First-principles data

Nb2C3 (space group I-43d) / DFT (r2SCAN) / centre of the filled Nb d states -4.19 eV